Calculated properties

tungsten ditelluride, 2D sheet, +3% biaxial strain in its plane; PBE; frequency of the lowest Γ-point optical mode (negative values denote imaginary frequencies): 117.4 1/cm
GeO6Sr2Ti (No. 225); MACE-MPA-0 (machine-learned potential); frequency of the lowest Γ-point optical mode (negative values denote imaginary frequencies): 32.46 1/cm
GeSi7 (No. 25), at 3 GPa; PBEsol; frequency of the lowest Γ-point optical mode (negative values denote imaginary frequencies): 97.78 1/cm
molybdenum disulfide, 2D sheet, +1% biaxial strain in its plane; non-SCC DFTB+LJ (tight binding); frequency of the lowest Γ-point optical mode (negative values denote imaginary frequencies): 480.7 1/cm
Ta3SeI7 (P63mc), at 8 GPa; PBE+D3(BJ); frequency of the lowest Γ-point optical mode (negative values denote imaginary frequencies): 35.60 1/cm
LiCaSb (lithium calcium antimonide) (No. 129), +1% biaxial strain in the (001) plane; PBEsol; frequency of the lowest Γ-point optical mode (negative values denote imaginary frequencies): 78.63 1/cm
Na3NbO8 (sodium niobium oxide) (No. 121); PBEsol; frequency of the lowest Γ-point optical mode (negative values denote imaginary frequencies): -53.58 1/cm; average ε∞: 2.885; n∞ (orientational average): 1.698; birefringence n∥ − n⊥ relative to the optic axis: 0.036
SnGe (tin germanide) (No. 51), +0.75% shear strain between [100] and [010]; GFN1-xTB (tight binding); frequency of the lowest Γ-point optical mode (negative values denote imaginary frequencies): 23.42 1/cm
copper hydride (No. 186), +2% biaxial strain in the (10-10) plane; CHGNet 0.3.0 (machine-learned potential); frequency of the lowest Γ-point optical mode (negative values denote imaginary frequencies): 73.53 1/cm
CHfNTi (No. 123); PET-OMAD-S (machine-learned potential); frequency of the lowest Γ-point optical mode (negative values denote imaginary frequencies): 220.9 1/cm
fluorite-type CoSi2 (Fm-3m), +1.2% biaxial strain in the (001) plane; CHGNet 0.3.0 (machine-learned potential); frequency of the lowest Γ-point optical mode (negative values denote imaginary frequencies): 29.10 1/cm
RuV2NbO8 (ruthenium vanadium niobium oxide) (No. 65); SevenNet-0 (machine-learned potential); frequency of the lowest Γ-point optical mode (negative values denote imaginary frequencies): 45.86 1/cm
intermetallic Sc2La (No. 227); PBE; frequency of the lowest Γ-point optical mode (negative values denote imaginary frequencies): -122.4 1/cm
As2Ba2O2Zn3 (No. 139), on the lattice of Sr2Zn3As2O2; SevenNet-0 (machine-learned potential); frequency of the lowest Γ-point optical mode (negative values denote imaginary frequencies): 44.15 1/cm
wurtzite aluminum antimonide (No. 186); revPBE; frequency of the lowest Γ-point optical mode (negative values denote imaginary frequencies): 51.47 1/cm
TaVN2 (tantalum vanadium nitride) (No. 187); PBEsol; frequency of the lowest Γ-point optical mode (negative values denote imaginary frequencies): 229.0 1/cm